Computed values

We ran DFT-PBEsol on monoclinic Sc5SiSeS3 in Cm (biaxial ε∥ = -1.2%, (010) plane) and found that its density of states within about 0.2 eV of the Fermi energy is 0.411 states/eV per atom, its strain energy per atom is 4.215 meV/atom and its average in-plane normal stress (+ tensile, − compressive) is -3.259 GPa.
When orthorhombic TiNiPtCu in Pmmm (under 6 GPa pressure) is calculated with OFR2, the density of states within about 0.2 eV of the Fermi energy is 1.044 states/eV per atom and the Fermi-surface average of vF is 2.129 10⁵ m/s.
When orthorhombic YTiAu6 in Pmm2 is calculated with SevenNet-l3i5 (machine-learned potential), the K0 is 112 GPa.
We ran PET-OMAD-S+D3(BJ) (machine-learned potential) on triclinic BiSbSe4 in P-1 and found that its formation energy is -0.2 eV atom⁻¹.
When antifluorite Mg2Ge in Fm-3m is calculated with LAK, the V/N is 22 Å³/atom.
When TiAg6Al5 in Cmmm (on the lattice of TiRu6Al5) is calculated with DFT-r2SCAN, the density of states within about 0.4 eV of the Fermi energy is 0.413 states/eV per atom.
We ran DFT-PBEsol on hexagonal Pd2Si3 in P63/mmc (keeping the Pd2Ge3 lattice) and found that its mean nearest-neighbour (NN) spacing is 2.540 Å and its Si-site bond distance averaged over the first neighbor shell is 2.639 Å.
When monoclinic BaNaBiTe3 in P21/m is calculated with DFT-PBEsol, the formation energy is -0.9 eV atom⁻¹.
When orthorhombic Sc6TeSe in Amm2 (biaxial ε∥ = +3%, (001) plane) is calculated with DFT-PBEsol, the strain energy per atom is 17.99 meV/atom and the average in-plane normal stress (+ tensile, − compressive) is 4.133 GPa.
When Co3Al2 in P4/mmm (+1% biaxial strain in the (001) plane) is calculated with DFT-PBEsol, the density of states within about 0.2 eV of the Fermi energy is 0.733 states/eV per atom, the spin polarization P close to the Fermi level is -34.95 %, the largest atomic spin magnetic moment is 1.776 Bohr magnetons, the E_MCA (positive: easy axis, negative: easy plane) is -0.011 meV/atom, the E_MCA/V (easy axis positive) is -0.161 MJ/m³ and the mL (most magnetic element) is 0.028 Bohr magnetons.
When NiRhTe in F-43m is calculated with DFT-PBEsol (remark: without LO-TO splitting), the highest optical phonon frequency at Γ is 229 1/cm.
We ran PET-OMat-S+D3(BJ) (machine-learned potential) on trigonal Sr3Mg2Ag2As4 in P-3m1 and found that its K0 is 53 GPa.